According to HSE06, tetragonal Pd$_3$Au [I4/mmm] has a calculated band gap of 0.00 eV.

According to LDA, Ge2Te3 [R-3m] has a calculated band gap of 0.00 eV.

According to HISS+SOC, a slab cut parallel to the (10$\bar{1}$0) plane of Ta$_2$NbP$_3$ (~10 Å thick ({11-20} of the parent hexagonal lattice), outermost Ta replaced by Ti) has a calculated band gap of 0.00 eV.

According to PBEsol, monoclinic Cu$_2$InS$_3$ [Cm] has a calculated band gap of 0.00 eV.

At the PBEsol+D3(BJ) level, monoclinic CsRbHOCl [Cm] shows a calculated band gap of 3.10 eV.

At the HSE06 level, the (001) surface of NiBi2 [Pa-3] (9.7 Å film) shows a calculated band gap of 0.00 eV.

At the r2SCAN level, orthorhombic ordered Zr$_3$Al$_{0.5}$Ga$_{0.5}$Se [Amm2] shows a calculated band gap of 0.00 eV.

At the PBEsol level, the tetragonal WRh$_8$ (110) surface [I4/mmm] (film thickness 11.4 Å) shows a calculated band gap of 0.00 eV.